Calculated properties

Calculations on a bilayer of α-In2Se3-type In2S3 (fourfold side down) on α-In2Se3-type In2S3 (fourfold side up) in AcBbA BaAcB stacking (atomic planes listed from the bottom, A/B/C for anions and a/b/c for cations) with optB86b-vdW (remark: not checked against measurements; a layer's own planes slip at some shifts, so it may keep its form only by symmetry) yield a valence band maximum with respect to the top-surface vacuum level of -7.154 eV and a CBM energy referenced to the top-surface vacuum level of -6.208 eV. With LAK on r2SCAN geometries, we obtain for a Ga atom (neighbours O at 1.84, 1.85, 1.90 and 2.00 Å; nearest metal In at 3.03 Å; 1.97 Å from the defect) at an O vacancy (charge +1; the missing O was bonded to 1 In and 2 Ga; nearest metals Ga at 2.0 Å, In at 2.1 Å, Ga at 2.6 Å, Ga at 2.9 Å and In at 3.6 Å) in a-InGaO (In:Ga = 2:1) (remark: a learned potential made the glass; the structure isn't a minimum in HSE06; it may ionize in a larger cell; this form is never the stable one in HSE06) a spin-up minus spin-down s-electron count in the atomic PAW sphere of 0.028 electrons, an atomic p spin population (PAW sphere) of 0.024 electrons and a d spin density integrated over the atom's PAW sphere of 0.010 electrons. Calculations on a Ga atom (neighbours O at 1.81, 1.84, 1.87 and 1.89 Å; nearest metal Zn at 2.84 Å; 4.74 Å from the defect) at an O vacancy (charge +1; the missing O was bonded to 1 Ga and 2 Zn; nearest metals Zn at 1.5 Å, Zn at 1.8 Å, Ga at 2.9 Å, Zn at 3.0 Å and Zn at 3.5 Å) in a-GaZnO (Ga:Zn = 1:5) with r²SCAN (remark: a learned potential made the glass; it may ionize in a larger cell; this form is never the stable one in HSE06) yield a spin-up minus spin-down s-electron count in the atomic PAW sphere of 0.004 electrons, an atomic p spin population (PAW sphere) of 0.003 electrons and a d spin density integrated over the atom's PAW sphere of 0.000 electrons. With HSE, we obtain for a Si dangling bond back-bonded to three C atoms near the interface of SiO₂ on the polar faces of 4H-SiC (model 2) (4H-SiC(0001) Si-face/SiO₂, interface no. 1, 0.8 Å on the semiconductor side) (remark: one site in one model; shallow levels aren't counted) a stable charge state at the VBM of 4H-SiC of 1 e and a defect charge state with the Fermi level at the conduction band edge of 4H-SiC of -1 e. With r²SCAN, we obtain for the Mn_La defect in hexagonal La₂O₃ [#164] (total magnetic moment 2 μB for q = +2 and 3 μB for q = +1) (remark: one charge is never the lowest (negative U); this method missed its lab check) a (+2/+1) thermodynamic transition level above the valence band edge of 1.26 eV and a (+2/+1) thermodynamic transition level below the conduction band edge of 2.97 eV. With r²SCAN, we obtain for a Zn atom (bonded to 4 O; 3.08 Å from the defect) at an O vacancy holding one H (charge -1; as H on metal; the missing O was bonded to 1 In and 3 Zn; nearest metals Zn at 1.5 Å, Zn at 1.8 Å, In at 2.0 Å, Zn at 2.5 Å and Zn at 3.1 Å) in a-InZnO (In:Zn = 1:3) (remark: such values missed their lab check; a learned potential made the glass; it may ionize in a larger cell; metals trap two of the electrons, and in HSE06 such forms are almost never as stable as charge +1) a ⁶⁷Zn quadrupole coupling constant (C_Q) of 15.5 MHz and an EFG tensor asymmetry of 0.69. With r2SCAN-D4//ωB97X-D3(BJ), we obtain for the gas-phase ion-pair formation e⁻ + MoMeCl2 → MoMeCl⁺ + Cl⁻ + e⁻ (remark: not checked against measurements) a thermochemical threshold at 0 K of 8.63 eV. With r2SCAN+rVV10, we obtain for single Sb atom on defective monolayer h-BN (divacancy, free-standing) (as-landed position, N_sheet = 70 with PBC) a highest occupied level relative to vacuum on the atom side of -4.55 eV and an absolute LUMO level on the vacuum scale, atom side of -3.30 eV. Calculations on the surface reaction SiH₃CH₃_ads → CH₃_ads + SiH₃_ads on tetragonal MoSi₂(112), Si termination with rev-vdW-DF2 (remark: not checked against measurements) yield a ΔE_rxn (species adsorbed separately) of -1.09 eV. With harmonic transition-state theory on r2SCAN+rVV10//rev-vdW-DF2, we obtain for CH₃NCH₂* → CH₃NCH* + H* on the Al-terminated Al₃Ta(110) surface (remark: the same calculation in rev-vdW-DF2 missed its lab check on barriers) a log10 of the forward rate coefficient in s⁻¹ at 200 °C of 3.1, a log10 of the forward rate coefficient in s⁻¹ at 300 °C of 4.9, a log10 of the forward rate coefficient in s⁻¹ at 400 °C of 6.2 and a log10 of the reactive sticking probability at 300 °C of 0.0. With r2SCAN+rVV10 on rescaled PBEsol geometries, we obtain for cleavage through a sheet of Pd on Fe sites in the (110) plane of Fe [Im-3m] (4.55 Pd per nm² or 1 per 4 primitive cells of the plane, neutral cell, cut between atomic planes 1.97 Å apart) (remark: not checked against measurements) a relaxed work of separation W_sep (both surfaces combined) of 5.26 J m⁻². Calculations on Mo(CO)6 adsorbed on a full inhibitor layer of acetic acid (bound by AcOH + OH* → C2H3O2* + H2O; 3.4 per nm²), less one molecule per cell, on non-crystalline SiO₂ with 4.1 surface OH groups per square nanometer (simulation cell cross-section 1.45 nm²) with transition-state theory on optB88-vdW//r2SCAN+rVV10 (remark: not checked against measurements; one patch of a glass that a learned potential made; the slab has a lower form; with estimated vibrations) yield an Arrhenius desorption activation energy of the intact molecule at 250 °C of 0.67 eV, a base-10 logarithm of the rate constant for desorption of the intact molecule in s⁻¹ at 150 °C of 8.5, a base-10 logarithm of the rate constant for desorption of the intact molecule in s⁻¹ at 250 °C of 10.0 and a base-10 logarithm of the rate constant for desorption of the intact molecule in s⁻¹ at 350 °C of 11.0. With ωB97M-V//ωB97X-D3(BJ), we obtain for the gas-phase dissociation (CF3CO)2O⁻ → CF3C(O)OCO + CF3⁻ (parent molecule: trifluoroacetic anhydride) (remark: not checked against measurements) a reaction energy for dissociation at 0 K of 3.22 eV. With ωB97M-V//ωB97X-D3(BJ), we obtain for the CrH⁻ + H dissociation channel of electron attachment to an isolated CrH₂ molecule (remark: not checked against measurements; a ground state's spin is unsure; spin-contaminated) a thermochemical threshold at 0 K of 1.69 eV. With r2SCAN-D4//ωB97X-D3(BJ), we obtain for the vapor-phase elimination of atomic H from IrH(PF₃) to give Ir(PF₃) (remark: not checked against measurements; includes a large, rough spin-orbit shift) a D_0 of 2.81 eV. With r2SCAN + T-matrix and Boltzmann transport, we obtain for the arsenic monovacancy (V_As) in zinc-blende GaAs [#216] (BTE-RTA, T = 300 K, q = +1, n_def = 1e20 cm⁻³, carrier-phonon scattering not included) (remark: this method missed its lab check on dopants that give free carriers; the defect's scattering is probably a little low; a lower structure may have been missed; this charge state may not be the stable one) a phonon frequency at 50% cumulative lattice thermal conductivity of 1.1 THz and a phonon mean free path ℓ at which the normalised accumulated κ is 50% of 200 nm. With scalar-relativistic r2SCAN, we obtain for an isolated neutral Ga–Cd atom pair (energies in the center-of-mass system, classical scattering by the repulsive branch of the lowest state identified) (remark: not checked against measurements) a cross section for momentum transfer at an energy of 100 eV of 4.45 Å², a cross section for momentum transfer at an energy of 300 eV of 2.86 Å², a cross section for momentum transfer at an energy of 1000 eV of 1.55 Å² and a cross section for momentum transfer at an energy of 3000 eV of 0.822 Å². With HSE06 ΔSCF on r2SCAN+rVV10 geometries, we obtain for an N atom (bonded to 2 C) of gaseous 1,2,4-triazole (isolated molecule) a N 1s binding energy (referenced to the vacuum level, calibrated to one measured line) of 405.05 eV and a N 1s chemical shift referenced to the nitrogen atom bonded to 3 H in the free NH₃ molecule of -0.47 eV. With harmonic transition-state theory on rev-vdW-DF2, we obtain for Al/Co-terminated CoAl(110): Al(Me-amd)(C₂H₅)₂* -> Al(C₂H₅)₂* + Me-amd* (Me-amd: N,N'-dimethylacetamidinate) (remark: this method missed its lab check on barriers) a log10 of the forward rate coefficient in s⁻¹ at 200 °C of 11.9, a log10 of the forward rate coefficient in s⁻¹ at 300 °C of 12.1, a log10 of the forward rate coefficient in s⁻¹ at 400 °C of 12.3, a log10 of the reverse rate constant in s⁻¹ at 300 °C, per site at unit coverages of 9.8 and a log10 of the reactive sticking probability at 300 °C of 0.0. Calculations on the aqueous conversion of [Au(C2H5NO2)(OH)(H2O)2]²⁺ (square planar, singlet, ligand bound by 1 amine N, protonated at carboxyl O) to [Au(C2H5NO2)(OH)(H2O)]²⁺ (square planar, singlet, ligand bound by 1 amine N and 1 carboxyl O, protonated at carboxyl O) (balanced by liquid water; ligand, in any protonation state: glycinate) with PBE0-D3(BJ)/SMD//B3LYP-D4 with no outer waters (remark: not checked against measurements) yield a Gibbs energy change under standard-state conditions at 25 °C of -0.4 kJ mol⁻¹. Calculations on gaseous c-C4H7F⁺ (doublet, cation of: fluorocyclobutane) with ωB97X-D3(BJ) yield a C-F bond distance of 1.302 Å, a shortest C–H bond distance of 1.087 Å, a longest C–H bond length of 1.094 Å, a shortest carbon–carbon bond length of 1.486 Å and a maximum carbon-carbon bond distance of 1.896 Å. With optB88-vdW//rev-vdW-DF2, we obtain for the elementary step AlH₂F* → AlHF* + H* at the Al/Ir-terminated (110) surface of IrAl (remark: the same calculation in rev-vdW-DF2 missed its lab check; a bond is so stretched that an adsorbate may be little more than its pieces) an activation barrier relative to the adsorbed reactant of 0.12 eV. Calculations on the (Nb_Hf + V_O) complex in m-HfO₂ (on O bonded to 4 Hf at 2.20 Å on average, magnetization 1 μB per cell at charge -2 and 2 μB per cell at charge -3, not the lowest-energy form at charge -3) with r²SCAN (remark: one charge would lose its carrier to a band; the host also self-traps holes; such energies were too low in their lab check) yield a vertical emission energy for radiative capture of a hole by the defect in charge state -3 of 4.10 eV. Calculations on YCl₃⁻ formation from gaseous YCl₃(CO) by electron-induced dipolar dissociation with loss of CO⁺ with CCSD(T)//ωB97X-D3(BJ) (remark: not checked against measurements) yield a thermochemical threshold at 0 K of 13.06 eV. With optB88-vdW//rev-vdW-DF2, we obtain for SiHCl₂* → SiHCl* + Cl* on the Si-terminated NiSi₂(111) surface (remark: the same calculation in rev-vdW-DF2 missed its lab check) an activation barrier relative to the adsorbed reactant of 0.79 eV. With GGA-PBEsol, we obtain for migration of the Ru_Ta–V_Ta pair in bcc Ta (path: the lowest for long-range travel) (remark: this method missed its lab check) a migration barrier at a hydrostatic volumetric strain of -1.5% of 1.895 eV, a migration barrier at a hydrostatic volumetric strain of +1.5% of 1.831 eV, a lowest migration barrier over all orientations under -2% biaxial strain in the (110) plane of 1.835 eV, a lowest migration barrier over all orientations under +2% biaxial strain in the (110) plane of 1.751 eV, an E_m under [100] uniaxial stress at -1% strain (most favourable orientation) of 1.865 eV and an E_m under [100] uniaxial stress at +1% strain (most favourable orientation) of 1.854 eV. With harmonic transition-state theory on rev-vdW-DF2, we obtain for the reaction RuH(PF3)* → RuH* + PF3* on Al-terminated RuAl(100) (remark: this method missed its lab check on barriers; an adsorbate has partly split) a log10 of the reverse rate constant in s⁻¹ at 300 °C, per site at unit coverages of 0.0. Calculations on Ni in place of one Si atom 0.6 Å below the Ni-terminated δ-Ni2Si(100) surface (axis convention b < a < c) with r2SCAN+rVV10 on rescaled rev-vdW-DF2 geometries (remark: the same calculation in rev-vdW-DF2 missed its lab check on pure metals; the clean slab may be magnetic) yield an E_sub (Ni replacing Si, vs. solid Si and FM solid Ni) of 2.34 eV. With HISS, we obtain for the V_C defect in 4H-SiC [#186] (at the k site of C, total magnetic moment 0 μ_B for q = +2 and 1 μ_B for q = +1) (remark: this method missed its lab check) a (+2/+1) thermodynamic transition level above the valence band edge of 2.03 eV and a (+2/+1) thermodynamic transition level below the conduction band edge of 1.65 eV. With HSE06 on r2SCAN+rVV10 geometries, we obtain for a polar o-phase (Pca21) ZrO₂ (001) film with 8 layers of metal ions and vacuum on both sides (polar c axis, F⁻ adsorption on the positive face and F-for-O substitution on the negative face, 1 of each per 27 Å² surface cell) (remark: not checked against measurements; the k-mesh can miss a band edge) an ionisation potential at the positive polar surface of 7.20 eV, an IP (P⁻ surface) of 8.06 eV, an electron affinity of the positive polar surface of 2.28 eV, an E_vac − E_CBM at the negative polar face of 3.14 eV and a calculated band gap (counting any surface states) of 4.92 eV. With r²SCAN, we obtain for TiSi₂ [#70] (C54-type, b < a < c setting, uniaxial deformation normal to the (001) plane, zero transverse strain) (remark: past the first instability in r2SCAN) a bond distance r_Ti–Si (bond with the largest elongation, ε_tensile = 12%) of 2.774 Å, a bond distance r_Ti–Si (bond with the largest elongation, ε_tensile = 15%) of 2.833 Å, a bond distance r_Ti–Si (bond with the largest elongation, ε_tensile = 18%) of 2.890 Å, a bond distance r_Ti–Si (bond with the largest elongation, ε_tensile = 21%) of 2.945 Å, a bond distance r_Ti–Si (bond with the largest elongation, ε_tensile = 24%) of 3.001 Å and a bond distance r_Ti–Si (bond with the largest elongation, ε_tensile = 27%) of 3.057 Å. Calculations on the gas-phase dissociative ionization e⁻ + tBuSH → (CH3)2CSH + CH3⁺ + 2 e⁻ (parent molecule: tert-butanethiol) with r2SCAN-D4//ωB97X-D3(BJ) (remark: not checked against measurements) yield a thermochemical threshold at 0 K of 13.22 eV.